PET-OMAD-S+D3(BJ) (machine-learned potential) gives TiSiC2 (space group P3m1) ((0001) plane strained biaxially by +3.6%) a volume per atom of 11.9 Å^3/atom.